Simulation summary

crystal & system & functional & remark & electronic energy of the doublet relative to the quartet [eV] \\
\hline
gaseous CoCp(SMe2)⁺ & quartet, cation of: (cyclopentadienyl)(dimethyl sulfide)cobalt & PBE0-D3(BJ)//ωB97X-D3(BJ) & the doublet is spin-contaminated, so the true gap may differ much & 0.52 \\
gaseous Ni(OH)(iPr-amd)⁺ & quartet, cation of: (N,N'-diisopropylacetamidinato)(hydroxo)nickel & ωB97M-V//ωB97X-D3(BJ) & the doublet is spin-contaminated, so the true gap may differ much; a ground state's spin is unsure & 0.07 \\